Computed values

We ran r2SCAN meta-GGA on Ga3BP4 (space group R3m) and found that its E_form is -0.3 eV/atom.